Simulation summary

crystal & symmetry & theory & result \\
\hline
LiGdCu2P2 & P-3m1 & r2SCAN & minimum copper–phosphorus bond distance d_min 2.34 Å; minimum lithium–copper bond distance d_min 2.54 Å; minimum gadolinium–phosphorus bond distance d_min 2.89 Å \\
CsCeF4 & Pnma & r²SCAN+U & minimum cerium–fluorine bond distance d_min 2.31 Å; minimum cesium–fluorine bond distance d_min 2.86 Å \\
SrMg2In2 & P4/nmm & r2SCAN & minimum magnesium–indium bond distance d_min 2.82 Å; minimum strontium–indium bond distance d_min 3.60 Å \\
Na2TlTiBr6 & P1 & r²SCAN+U+rVV10 & minimum titanium–bromine bond distance d_min 2.58 Å; minimum sodium–bromine bond distance d_min 2.87 Å; minimum thallium–bromine bond distance d_min 3.13 Å \\
YAg2SnCl8 & P2/m & r²SCAN+rVV10 & minimum tin–chlorine bond distance d_min 2.57 Å; minimum yttrium–chlorine bond distance d_min 2.60 Å; minimum silver–chlorine bond distance d_min 2.64 Å \\
ScFe2In & Pmma & r2SCAN & nearest-neighbour spacing d(Fe–Fe) 2.43 Å; minimum scandium–iron bond distance d_min 2.64 Å; minimum iron–indium bond distance d_min 2.75 Å \\
Ba6AuAs2 & C2/m & r²SCAN+rVV10 & minimum barium–arsenic bond distance d_min 3.20 Å; minimum barium–gold bond distance d_min 3.26 Å \\
GdPuH2I4 & P-6m2 & r²SCAN+rVV10 & minimum gadolinium–hydrogen bond distance d_min 2.34 Å; minimum plutonium–hydrogen bond distance d_min 2.34 Å; minimum gadolinium–iodine bond distance d_min 3.15 Å; minimum plutonium–iodine bond distance d_min 3.18 Å \\
CsCo2PuBr8 & R-3 & r²SCAN+U & minimum cobalt–bromine bond distance d_min 2.35 Å; minimum plutonium–bromine bond distance d_min 2.90 Å; minimum cesium–bromine bond distance d_min 4.00 Å \\
Ba3ScNp2O9 & Cm & r2SCAN & minimum neptunium–oxygen bond distance d_min 2.08 Å; minimum scandium–oxygen bond distance d_min 2.08 Å; minimum barium–oxygen bond distance d_min 2.83 Å \\
Y3Zn & Immm & r2SCAN & minimum yttrium–zinc bond distance d_min 3.02 Å \\
Rb2PBr5 & I4mm & r²SCAN+rVV10 & minimum phosphorus–bromine bond distance d_min 2.24 Å; minimum rubidium–bromine bond distance d_min 3.57 Å \\